Computed values

Compound  Case  Theory  Remark  ¹⁷O quadrupolar coupling constant C_Q [MHz]  Asymmetry parameter η of the electric field gradient tensor
InGaZnO4 in the amorphous state  O atom (bonded to 2 In and 1 Ga; 3.93 Å from the defect) at interstitial H (charge -1; as H on metal; nearest metals Zn at 1.6 Å, Zn at 1.7 Å, In at 3.2 Å, In at 3.2 Å and Ga at 3.3 Å)  r²SCAN  such values missed their lab check; a learned potential made the glass; usually not the lowest form at this charge  4.36  0.22